First-principles data

r2SCAN + one-dimensional multiphonon theory with HSE06 coupling predicts that a nearest-neighbor V$_{Si}$–H$_{i}$ pair in β-silicon nitride [P6$_3$/m, hexagonal] (net spin 0 μB at charge +1 and 1 μB at charge 0, in a metastable form at charge 0) (remark: the same atoms are lower as another defect; the spin is unsure; such values missed their lab check badly, and real capture can be far faster) has a direct NMP hole capture cross section, 300 K, charge state 0 of 4.4e-16 cm².